Compound, Case, Method, Shortest bond from adsorbate O to surface Ru [Å]
CO2/(2×2)-O/Ru(0001) with a quarter monolayer of hcp-site O, "adsorbed without dissociation, 0.99/nm²", rev-vdW-DF2, 2.45